First-principles data

rev-vdW-DF2 run on adsorbed CHOH on Rh(111) with preadsorbed CH2CHCH2 at 3.0 per nm², 1.01 nm² cell finished: shortest bond from adsorbate C to surface Rh = 2.02 Å, C-H bond length within the adsorbate = 1.11 Å, C-O bond length within the adsorbate = 1.38 Å, O-H bond length within the adsorbate = 0.99 Å